* monoclinic LaIn2BiTe4 [P2/m], +1.2% equibiaxial strain in (001): HISS energy relative to the unstrained structure 1.678 meV/atom, direction-averaged in-plane stress σ_ip (positive for tension) 0.617 GPa